Calculated properties

At the rev-vdW-DF2 level, solid Fe(C8H14NO)2 (C8H14NO has SMILES CC([O-])=CC(C)=NC(C)C) (molecular crystal, space group Iba2, 4 formula units per primitive cell) shows a d_avg(Fe–O) of 1.924 Å, a d_avg(Fe–N) of 2.003 Å, a shortest intermolecular carbon–hydrogen contact distance of 2.70 Å, an intermolecular d_min(H···H) of 2.25 Å, an intermolecular d_min(C···C) of 3.39 Å and a shortest intermolecular iron–carbon contact distance of 4.34 Å.